First-principles data

monoclinic LiLa<sub>2</sub>RuO<sub>6</sub> (space group P2<sub>1</sub>/c, no. 14)
functional: HSE06
narrowing of the HSE06 gap on aligning the spins: 0.30 eV
HSE06 gap with parallel spins: 2.27 eV